DFT results

We ran r2SCAN on monoclinic manganese tantalum selenide (MnTa₂Se₄) [C2/m] and found that its elastic constant (C44) is 63.5 GPa, its elastic constant (C55) is 38.8 GPa, its elastic constant (C66) is 25.8 GPa, its elastic constant (C15) is -9.9 GPa, its elastic constant (C25) is 10.0 GPa and its elastic constant (C35) is -9.4 GPa.

When monoclinic copper scandium selenide (Cu₂ScSe₃) [C2/m] is calculated with r2SCAN, the elastic constant (C11) is 92.3 GPa, the elastic constant (C12) is 32.6 GPa, the elastic constant (C13) is 38.8 GPa, the elastic constant (C22) is 83.0 GPa, the elastic constant (C23) is 30.5 GPa and the elastic constant (C33) is 67.4 GPa.